pristine Ru(0001), reaction Ru(tmm)(CO)3 → Ru(tmm)(CO)2* + CO* (Ru(tmm)(CO)3 = tricarbonyl(trimethylenemethane)ruthenium) at a full inhibitor layer of methanethiol (bound by MeSH → CH3S* + ½ H2; 6.3 per nm²), less one molecule per cell,, 1.57 nm² cell by rev-vdW-DF2//r2SCAN+rVV10 (remark: not checked against measurements; the inhibitors move aside, over an unknown barrier; the top may be a constrained point on the way into the layer) => transition-state energy (relative to the separated reactants) 0.90 eV, shift of the transition-state energy by the inhibitor (inhibited less uninhibited surface, each at its best site) 4.24 eV
bromine transfer from adsorbed TaNBr₃ to the N-terminated ε-TaN(101̄1) surface to form adsorbed TaNBr₂ by r2SCAN+rVV10//rev-vdW-DF2 (remark: the same calculation in rev-vdW-DF2 missed its lab check; no saddle was found on the path) => energy of the proposed path's top above the adsorbed reactant 0.00 eV
(213̄0)-plane 180° domain wall of wz-Zn₀.₅₈₃Mg₀.₄₁₇O, an IDB* with a kink every 2½ cells, whose step moves those kinks, one random arrangement of 216 sites by PBEsol on r2SCAN+rVV10 geometries (remark: not checked against measurements) => wall energy 168 mJ/m²
diamond cubic Si, vacancy-hydrogen pair (Va_Si–Hᵢ), charge 0, spin 1/2, about Cs symmetry, nucleus: Si with 3 Si at 2.35 to 2.49 Å, 3.72 Å from the atom with the most spin, mean of 2 alike by PBEsol on HSE06 geometries => net spin on the atom (in its Voronoi cell) 0.027 electrons